formula, space group, functional, result
In2ZnSeS3, No. 1, r2SCAN+rVV10, rms displacement along one axis at 298 K (Zn) 0.118 Å; rms displacement along one axis at 298 K (In) 0.113 Å; rms displacement along one axis at 298 K (Se) 0.109 Å; rms displacement along one axis at 298 K (S) 0.110 Å
Bi12MnO20, C2, r2SCAN+U, rms displacement along one axis at 298 K (Bi) 0.096 Å; rms displacement along one axis at 298 K (Mn) 0.087 Å; rms displacement along one axis at 298 K (O) 0.115 Å
ThWO7Te, No. 14, r²SCAN, rms displacement along one axis at 298 K (Th) 0.073 Å; rms displacement along one axis at 298 K (W) 0.068 Å; rms displacement along one axis at 298 K (Te) 0.077 Å; rms displacement along one axis at 298 K (O) 0.098 Å
SrSn3Se4, Pm, r2SCAN+rVV10, rms displacement along one axis at 298 K (Sr) 0.113 Å; rms displacement along one axis at 298 K (Sn) 0.139 Å; rms displacement along one axis at 298 K (Se) 0.113 Å
CaLaO4, No. 8, r²SCAN, rms displacement along one axis at 298 K (Ca) 0.093 Å; rms displacement along one axis at 298 K (La) 0.080 Å; rms displacement along one axis at 298 K (O) 0.117 Å
SrPtRuO6 (strontium platinum ruthenium oxide), No. 149, r²SCAN, rms displacement along one axis at 298 K (Sr) 0.093 Å; rms displacement along one axis at 298 K (Pt) 0.071 Å; rms displacement along one axis at 298 K (Ru) 0.074 Å; rms displacement along one axis at 298 K (O) 0.099 Å
Ba4Nb2TeO12, R3m, r²SCAN, rms displacement along one axis at 298 K (Ba) 0.083 Å; rms displacement along one axis at 298 K (Nb) 0.064 Å; rms displacement along one axis at 298 K (Te) 0.056 Å; rms displacement along one axis at 298 K (O) 0.091 Å
Cu2CdGeSeS3, Cm, r²SCAN, rms displacement along one axis at 298 K (Cu) 0.130 Å; rms displacement along one axis at 298 K (Cd) 0.123 Å; rms displacement along one axis at 298 K (Ge) 0.089 Å; rms displacement along one axis at 298 K (Se) 0.100 Å; rms displacement along one axis at 298 K (S) 0.099 Å
Zn2BiSbO6, No. 146, r²SCAN, rms displacement along one axis at 298 K (Bi) 0.083 Å; rms displacement along one axis at 298 K (Zn) 0.103 Å; rms displacement along one axis at 298 K (Sb) 0.068 Å; rms displacement along one axis at 298 K (O) 0.097 Å
Li2VO2(PO4), Pna21, r²SCAN, rms displacement along one axis at 298 K (Li) 0.126 Å; rms displacement along one axis at 298 K (V) 0.075 Å; rms displacement along one axis at 298 K (P) 0.071 Å; rms displacement along one axis at 298 K (O) 0.091 Å
RbGa3, I-4m2, r²SCAN, rms displacement along one axis at 298 K (Rb) 0.138 Å; rms displacement along one axis at 298 K (Ga) 0.106 Å
MnOHCl, No. 62, r2SCAN+U+rVV10, rms displacement along one axis at 298 K (Mn) 0.127 Å; rms displacement along one axis at 298 K (O) 0.118 Å; rms displacement along one axis at 298 K (H) 0.200 Å; rms displacement along one axis at 298 K (Cl) 0.122 Å